First-principles data

[PBEsol ΔSCF on r2SCAN+rVV10 geometries] hydroxylated anatase TiO2(001), with 4.7 terminal OH per nm², surface Ti atom (bonded to 6 O; 1.5 Å below the adsorbate-free surface's top heavy atom) beside the adsorbed product of the step O-Ti(OMe)3* + H2O → O-Ti(OH)(OMe)2* + MeOH (earlier: Ti(OMe)4 monomer binds at O-H and loses OMe as MeOH), coverage 0.78 per nm² (remark: its lab check passed, but had no case like this; the real surface's full reconstruction is left out; the product may have lower forms; less sure for a transition metal in a compound): titanium 2p3/2 core-electron binding energy shift (ΔCEBE) from the same level in the substrate = 0.02 eV
[RPBE ΔSCF on r2SCAN+rVV10 geometries] clean (001) face of TiSi2 in the C54 structure, surface Ti atom (bonded to 8 Si, and to F of the adsorbate; level with the adsorbate-free surface's top heavy atom) beside intact adsorbed SiF2, surface concentration Γ = 0.64 nm⁻² (remark: its lab check passed, but had no case like this; the thin slab distorts; the surface is metastable, as it has a lower form; a bond of the surface opens): titanium 2p3/2 core-electron binding energy shift (ΔCEBE) from the same level in the substrate = 0.63 eV
[r2SCAN ΔSCF on r2SCAN+rVV10 geometries] bare TiN(100), Ti atom (in Cl2Ti; bonded to 2 Cl, and to N of the surface) of the adsorbed product of the step TiCl3* → TiCl2* + Cl* (earlier: TiCl4 dissociates at its bond to Cl), coverage 0.86 per nm² (remark: not checked against measurements; the product may have lower forms; less sure for a transition metal in a compound): shift in Ti 2p3/2 core ionisation energy (binding energy plus adsorbate-free surface work function) relative to titanium attached to 4 Cl in TiCl4 gas = -8.01 eV, initial-state Ti 2p3/2 binding energy shift (vs. Ti bound to 4 Cl in gaseous TiCl4, work function of the adsorbate-free surface added) = -4.47 eV, final-state (FS) term of the Ti 2p3/2 CLS (ref. Ti bound to 4 Cl in TiCl4 gas, adsorbate-free surface WF added) = -3.54 eV